Calculated properties

* TiGe3O8 in Pmmm, orthorhombic: HSE06 computed smallest valence-to-conduction band gap at the same k-point 2.833 eV
* RuCoPt2Si8 in P2/m, monoclinic, under 2.5 GPa: revTPSS computed E_g 0.00 eV
* Sr2ZrPbO6 in Pmm2, orthorhombic: SevenNet-0+D3(BJ) (machine-learned potential) lowest optical phonon frequency at Γ (imaginary shown as negative) -44.42 1/cm
* Li2TaNbO6 in R3, rhombohedral: GGA-PBEsol (remark: doubtful) CBM effective mass 1.21 m₀
* Bi2Se3 in Pnma, -1% biaxial strain in the (100) plane: GFN1-xTB (tight binding) ΔE vs. the undeformed cell 1.806 meV per atom, average of the two in-plane principal stresses (tension taken as positive) -1.153 GPa
* ScInYN3 in P-3m1, trigonal, under biaxial strain of -0.75% in the (0001) plane: MACE-MPA-0+D3(BJ) (machine-learned potential) ΔE vs. the undeformed cell 1.827 meV per atom, average of the two in-plane principal stresses (tension taken as positive) -3.071 GPa
* Tl2TeCl6 in Fm-3m, cubic, +2% strain along the [001] axis, no transverse cell relaxation: GLLB-SC CBM effective mass 0.52 m₀
* InBi in P4/nmm, tetragonal: GGA-PBEsol K_0 43 GPa
* Si5GeP8 in Pm, -3% biaxial strain in the (010) plane: GGA-PBE lattice parameter a 9.319 Å, cell length b 3.647 Å, cell parameter along the c axis 9.342 Å, crystal density 2.776 g/cm³, average nearest-neighbor distance 2.223 Å, shortest Ge–neighbor distance in the first coordination shell 2.295 Å
* Sc5AlN6 in C2/m, monoclinic, under biaxial strain of +2% in the (001) plane, other dimensions fixed: SevenNet-0 (machine-learned potential) ΔE vs. the undeformed cell 12.27 meV per atom, average of the two in-plane principal stresses (tension taken as positive) 8.594 GPa
* Nb2CN in R-3m, rhombohedral, [0001] axis strained uniaxially by +0.8%: GGA-PBE average Poisson strain -0.203 %
* RuPd2Ni3Si3 in Amm2, orthorhombic: r²SCAN volume per atom 12.3 A^3/atom